First-principles data

formula; case; functional; remark; result
individual Cu adatom on a one-atom-thick Ni overlayer lattice-matched to its Cu(111) substrate; -; RPBE; "not checked against measurements; the added element's arrangement is assumed"; hopping diffusion barrier in the easiest direction 0.055 eV
wurtzite AlN with B on 8.33% of the cation sites and La on 8.33% of the cation sites; stress-free, one quasi-random Al40B4La4N48 cell; r2SCAN+rVV10; -; "mean Born effective charge of Al (perpendicular to c) 2.60 e; mean Born effective charge of Al (along c) 2.76 e; mean Born effective charge of B (perpendicular to c) 2.15 e; mean Born effective charge of B (along c) 2.51 e; mean Born effective charge of La (perpendicular to c) 3.83 e; mean Born effective charge of La (along c) 3.76 e"
HCl adsorbed at the bare (11̄02) face of α-Al₂O₃; not dissociated, surface concentration 0.82E14 cm-2; r2SCAN+rVV10; at best metastable, as a reacted form is lower in r2SCAN+rVV10; "deformation energy of the surface 0.05 eV; deformation energy of the adsorbate 0.00 eV; interaction energy of the deformed adsorbate and surface -0.61 eV; nonlocal dispersion term of the adsorption energy -0.15 eV; zero-point energy change on adsorption 0.05 eV; highest harmonic wavenumber of the adsorbate 2887 cm-1"
reactant complex of the gas-phase reaction Ru(chd)(CO)2 + Si(OH)2(OSiH3)2 → RuH(OSi(OH)(OSiH3)2)(chd)(CO)2; "singlet; second reactant: a molecular model of a geminal silanol; surface modeled: silica; chd: 1,3-cyclohexadiene"; ωB97X-D3(BJ); -; "entropy at 298 K and 1 bar relative to the separated reactants -217.1 J/(mol K); Ru-Si distance (additional bond between the two reactants) 2.39 Å; Ru-Si Mayer bond order (additional bond between the two reactants) 0.73; Ru-H distance (additional bond between the two reactants) 1.64 Å; Ru-H Mayer bond order (additional bond between the two reactants) 0.57; total Hirshfeld charge on the first reactant's atoms 0.17 e"